Computed values

| Compound | Space group | Method | Remark | Highest zone-center phonon frequency [cm⁻¹] |
|---|---|---|---|---|
| Nb3Sn2V4 | No. 164 | DFT (PBEsol) | without LO-TO splitting | 281 |
| CuF12V2 | No. 2 | rVV10 | without LO-TO splitting | 746 |
| V2WCr3 | Cmmm | MACE-MPA-0 (machine-learned potential) | without LO-TO splitting | 330 |
| ordered InP0.5Sb0.5 | No. 5 | PET-OMat-S+D3(BJ) (machine-learned potential) | without LO-TO splitting | 310 |
| Mo2Sb3 | C2/m | MACE-MPA-0 (machine-learned potential) | without LO-TO splitting | 233 |
| silicon telluride | No. 162 | rVV10 | without LO-TO splitting | 458 |
| Hf4Rh3Ru | No. 139 | PET-MAD-S 1.6 (machine-learned potential) | without LO-TO splitting | 167 |
| In6La | No. 125 | MACE-MPA-0 (machine-learned potential) | without LO-TO splitting | 169 |